ordered Mg<sub>0.5</sub>Cd<sub>0.5</sub>S (P3m1, #156)
functional: HSE06@PBE
calculated smallest direct gap: 3.066 eV